Computed values

Within DFT (LDA), KLi2IrH6 (P-3m1) is found to have an incompressibility of 24 GPa.